## Al_Ni at the Σ5(310)[001] STGB in NiAl (CsCl structure), solute concentration per unit boundary area: 1.29 nm⁻²
r2SCAN meta-GGA results
remark: not checked against measurements
minimum E_seg with respect to an equivalent bulk NiAl site (negative if bound): -0.93 eV